First-principles data

| compound | space group | theory | result |
|---|---|---|---|
| Mg2PdBi2 | Ibam | DFT-r2SCAN | interband ε2 (0.5 eV) 54; interband ε2 (0.75 eV) 36; interband ε2 (1 eV) 28; interband ε2 (1.25 eV) 22; interband ε2 (1.5 eV) 16; interband ε2 (2 eV) 5.9 |
| SrSc2S3 | P-3m1 | DFT-r2SCAN | interband ε2 (0.5 eV) 9.0; interband ε2 (0.75 eV) 3.8; interband ε2 (1 eV) 40; interband ε2 (1.25 eV) 18; interband ε2 (1.5 eV) 7.4; interband ε2 (2 eV) 2.0 |
| FeRh2 | P-3m1 | DFT-r2SCAN | interband ε2 (0.5 eV) 143; interband ε2 (0.75 eV) 98; interband ε2 (1 eV) 58; interband ε2 (1.25 eV) 50; interband ε2 (1.5 eV) 45; interband ε2 (2 eV) 30 |
| Cu2AuSnSe4 | I-42m | DFT-r2SCAN | interband ε2 (3 eV) 5.9; interband ε2 (5 eV) 7.9 |
| Zr4InSbN2 | P-6m2 | DFT-r2SCAN | interband ε2 (0.5 eV) 61; interband ε2 (0.75 eV) 37; interband ε2 (1 eV) 30; interband ε2 (1.25 eV) 28; interband ε2 (1.5 eV) 24; interband ε2 (2 eV) 21 |
| Ti2Pd9Ge | P4/mmm | DFT-r2SCAN | interband ε2 (3 eV) 23; interband ε2 (5 eV) 6.6 |
| α-ThC2 | - | DFT-r2SCAN | interband ε2 (0.5 eV) 40; interband ε2 (0.75 eV) 15; interband ε2 (1 eV) 7.4; interband ε2 (1.25 eV) 5.0; interband ε2 (1.5 eV) 7.5; interband ε2 (2 eV) 12 |
| ZrRh2Au | P4/mmm | DFT-r2SCAN | interband ε2 (3 eV) 34; interband ε2 (5 eV) 8.3 |
| Au6Bi5 | Cmmm | DFT-r2SCAN | interband ε2 (3 eV) 12; interband ε2 (5 eV) 4.8 |
| Sc6C2SeS3 | C2/m | DFT-r2SCAN | interband ε2 (0.5 eV) 13; interband ε2 (0.75 eV) 9.0; interband ε2 (1 eV) 11; interband ε2 (1.25 eV) 5.0; interband ε2 (1.5 eV) 3.1; interband ε2 (2 eV) 3.0 |
| VBe12 | I4/mmm | DFT-r2SCAN | interband ε2 (3 eV) 15; interband ε2 (5 eV) 13 |
| HfMnAl2 | Cmcm | DFT-r2SCAN | interband ε2 (0.5 eV) 27; interband ε2 (0.75 eV) 25; interband ε2 (1 eV) 28; interband ε2 (1.25 eV) 32; interband ε2 (1.5 eV) 31; interband ε2 (2 eV) 23 |